compound  system  theory  remark  shortest bond length between an Al atom of the adsorbate and an H atom of the surface [angstrom]  largest change in d(Al–C) from the free to the adsorbed molecule [angstrom]  largest change in d(Al–O) from the free to the adsorbed molecule [angstrom]
AlMe2(OiPr) adsorbed on Ge(100)-(2×1), with one H on each dimer atom  coverage 0.78 per nm², intact  r²SCAN+rVV10  at best metastable, as a reacted form is lower in r2SCAN+rVV10  2.03  0.012  0.011